First-principles data

At the HSE level, Ga4N3P [I-42m] shows a computed width of the largest electronic gap close to E$_{F}$ of 1.768 eV and a computed gap between the highest occupied and lowest unoccupied levels of 1.768 eV. At the HSE level, Sc$_{3}$Pd$_{2}$Al$_{2}$Ga$_{2}$ [#6] shows a volume per atom of 17.7 Å³/atom.